First-principles data

* bare GaAs(110) surface, surface As atom (bonded to 3 Ga, and to Si of the adsorbate; 0.3 Å below the adsorbate-free surface's top heavy atom) beside the adsorbed product of the step Si2Cl6 → SiCl3* + SiCl3* (SiCl3 = trichlorosilyl), surface coverage 0.74 nm⁻²: PBEsol ΔSCF on r2SCAN+rVV10 geometries (remark: its lab check passed, but had no case like this; the product may have lower forms) ΔE$_{B}$(As 3d5/2) relative to the substrate line 0.67 eV